Computed values

crystal, symmetry, theory, hole mass (harmonic mean over directions) [m_e], shear modulus (Hill average) [GPa], Young's modulus (Hill average) [GPa], highest zone-centre vibration of the computed cell [cm⁻¹], energy of mixing from AgBS2 and AgBSe2 in the C2/c structure [meV/atom], Poisson's ratio (Hill average)
Ag2B2SeS3, "P1, #1", DFT (PBEsol), 0.672, 15.54, 39.79, 790.0, 2.935, 0.281